Simulation summary

| crystal | space group | theory | energy relative to the composition-weighted average of Sb3Ga3P2As4 and Sb3Al3P2As4 in their Cm forms [meV/atom] |
|---|---|---|---|
| Sb3AlGa2P2As4 | Cm | rev-vdW-DF2 | 2.060 |